DFT results

Within transition-state theory on optB88-vdW//r²SCAN+rVV10, the reaction TaCl5 → TaCl4* + Cl* at a full inhibitor layer of butanethiol (bound by BuSH → C4H9S* + ½ H2; 5.9 per nm²), less one molecule per cell, on bare Mo(110) surface (1.54 nm² periodic slab, gas held at 10 Pa) (remark: not checked against measurements; from a constrained structure, not a true saddle; its electronic state is in doubt; the adsorbed precursor is ionized, so this holds only at about one per cell; the top may be a constrained point on the way into the layer; with estimated vibrations) is found to have a log10 of the rate constant of the reaction from the adsorbed state in s⁻¹ (400 °C) of 7.1.
Pca2₁ ZrO2 with 6.25% Sc on cation sites, compensated by vacancies on 1.56% of O sites (+1% biaxial strain relative to the polar phase's (001) plane, lowest-energy orientation for this phase, one Zr30Sc2O63 SQS cell) was studied in r²SCAN+rVV10, where its effective coordination number of Sc equals 6.2, its mean bond length of Sc equals 2.142 Å, its effective coordination number of Zr equals 6.6, its mean bond length of Zr equals 2.146 Å, its effective coordination number of O equals 3.4 and its mean bond length of O equals 2.145 Å.
interstitial N2 in amorphous Ga-Zn-O (Ga:Zn = 1:1) (relative to N2 gas with E_F at the conduction band minimum, for a void-adjacent site whose q = 0 configuration is molecular N2 with neither N metal-bound) was studied in HSE06 (relaxed in HSE06) (remark: a learned potential made the glass; not checked against measurements; without dispersion; one site in one model), where its formation energy (charge 0) equals 1.45 eV.
Within r²SCAN-D4/SMD//B3LYP-D4 with 12 explicit outer waters, the aqueous half-reaction [Cu(NH3)(H2O)4]²⁺ + e⁻ ⇌ [Cu(NH3)(H2O)2]⁺ + 2 H2O (remark: the method's mean absolute error on like measurements is 0.30 V) is found to have a standard reduction potential vs SHE of 0.04 V.
The etch step (*O)GeF3 + HF(g) → *OH + GeF4(g) (HF breaking the last Ge-O back bond; once the site has reacted with 2 HF; Ge in place of the reacting Si atom; the site also has a dative bond to *OH) on α-cristobalite SiO2(101) with 4.9 single silanols per nm² (1.63 nm² cell) was studied in r²SCAN+rVV10 (remark: the reference surface relaxed to a lower form), where its zero-point correction to the adsorption energy before reaction equals 0.09 eV and its zero-point correction to the reaction energy (from the separated reactants to the separated products) equals 0.07 eV.
Within r²SCAN-D4/SMD//B3LYP-D4 with no outer waters, the aqueous conversion of [Sc(NH3)(H2O)7]³⁺ (square antiprismatic, singlet) to [Sc(NH3)(H2O)5]³⁺ (octahedral, singlet) (balanced with H2O(l)) (remark: not checked against measurements) is found to have a standard Gibbs energy change at 25 °C of -0.2 kJ/mol.
An O atom (bonded to 2 In and 1 Ga; 2.81 Å from the defect) at an O vacancy (charge 0; the missing O was bonded to 1 In and 2 Ga; nearest metals Ga at 1.6 Å, Ga at 1.8 Å, In at 2.2 Å, Ga at 3.2 Å and Ga at 3.5 Å) in amorphous In-Ga mixed oxide with a molar In-to-Ga ratio of 1:2 was studied in HSE06 on r²SCAN geometries (remark: such values missed their lab check; a learned potential made the glass), where its quadrupole coupling C_Q of ¹⁷O equals 4.00 MHz.
the gas-phase dissociative ionization e⁻ + Mo(PMe3) → Mo + PMe3⁺ + 2 e⁻ was studied in CCSD(T)//ωB97X-D3(BJ) (remark: not checked against measurements; a ground state's spin is unsure), where its thermochemical threshold energy at 0 K equals 8.28 eV.
gaseous InMe(dmae)⁺ (singlet, cation of: (2-dimethylaminoethoxo)(methyl)indium) was studied in ωB97X-D3(BJ), where its zero-point energy equals 4.978 eV.
the gas-phase reaction Al(CH3)2F → Al(CH3)2 + F was studied in ωB97M(2)//PBE0-D3(BJ) (remark: not checked against measurements), where its reaction enthalpy at 298 K equals 668.8 kJ/mol.
pseudomorphic Zn on Ta(100) (2 monolayers) was studied in r²SCAN+rVV10, where its work function equals 4.30 eV, its shortest distance from the first layer to substrate Ta equals 2.84 Å, its Bader charge per atom of the first layer equals -0.28 e and its magnitude of the top layer's Hirshfeld spin moment per atom equals 0.00 μB.
Within r²SCAN+rVV10, a free-standing slab model of the anatase (I41/amd) TiO2 (110) surface containing 10 cation layers (clean slab) (remark: not checked against measurements) is found to have a surface energy (mean of both faces) of 1.51 J/m² and a magnitude of the difference between its faces' vacuum levels of 0.00 eV.
Within r²SCAN+rVV10, an N atom (in C8H25MoN4; bonded to 2 C and Mo; N-C 1.45 Å, N-Mo 2.02 Å) of reacted Mo(NMe2)4 (turned into C8H25MoN4 (with H from the slab, on Ru)) on Ru(0001), with a full layer of H in fcc hollows (coverage 0.99 per nm²) (remark: other products may be lower) is found to have a height above the adsorbate-free surface's top heavy atom of 3.5 Å.
Within rev-vdW-DF2, the band of the antisymmetric C-H stretch of CH3 bonded to N (the higher in wavenumber of 2 such; 3 modes per cell) at the reacting site after the step Si-H* + Hf(NMe2)4 → Si-Hf(NMe2)3* + HNMe2 on H-terminated Si0.5Ge0.5(100)-(2×1) (one H per dimer atom) (simulation cell of 1.2 nm²) (remark: one random arrangement of the alloy; the product may have lower forms) is found to have a harmonic wavenumber (intensity-weighted mean) of 3001 cm-1.
Within scalar-relativistic Hartree-Fock, an isolated pair of neutral He and Tl atoms (lowest electronic state found, relative to the separate atoms) (remark: not checked against measurements; lacks spin-orbit coupling, which matters here) is found to have an interaction energy (2 Å apart) of 0.890 eV, an interaction energy (2.2 Å apart) of 0.480 eV, an interaction energy (2.4 Å apart) of 0.258 eV, an interaction energy (2.6 Å apart) of 0.137 eV and an interaction energy (2.8 Å apart) of 0.072 eV.
gaseous POBr (name: bromooxophosphorus) was studied in ωB97X-D3(BJ), where its Hirshfeld charge on the P atom equals 0.39 e, its Hirshfeld charge on the O atom equals -0.30 e and its Hirshfeld charge on the Br atom equals -0.09 e.